At the DFT-r2SCAN level, Sr$_{2}$Ir$_{2}$Al (space group Immm, orthorhombic) shows an unscreened intraband plasma energy of 3.86 eV, a smallest principal Drude plasma energy ħω_p of 2.44 eV, a lowest plasmon energy ħω_pl of 11.35 eV, a LSPR quality factor −ε′/ε″ (λ = 633 nm) of 0.02, a solar absorptivity of the opaque material of 51 % and a visible light transmission (VLT) through a 10 nm film of 36 %. According to r2SCAN+rVV10, ZnScTe (space group R-3m) has an unscreened intraband plasma energy of 1.90 eV, a smallest principal Drude plasma energy ħω_p of 0.43 eV, a lowest plasmon energy ħω_pl of 0.56 eV, a photon-energy span of the clear window above the plasmon of 0.11 eV, a solar absorptivity of the opaque material of 63 % and a visible light transmission (VLT) through a 10 nm film of 40 %. At the DFT-r2SCAN level, LaTi$_{2}$Pt$_{2}$ (space group I4/mmm, tetragonal) shows an unscreened intraband plasma energy of 4.25 eV, a smallest principal Drude plasma energy ħω_p of 3.72 eV, a lowest plasmon energy ħω_pl of 12.39 eV, a LSPR quality factor −ε′/ε″ (λ = 633 nm) of 0.19, a solar absorptivity of the opaque material of 45 % and a visible light transmission (VLT) through a 10 nm film of 27 %. According to DFT-r2SCAN, Fe2Co3Zn (space group Cmmm) has an unscreened intraband plasma energy of 6.17 eV, a smallest principal Drude plasma energy ħω_p of 6.04 eV, a lowest plasmon energy ħω_pl of 15.26 eV, a LSPR quality factor −ε′/ε″ (λ = 633 nm) of 0.24, a solar absorptivity of the opaque material of 37 % and a visible light transmission (VLT) through a 10 nm film of 23 %.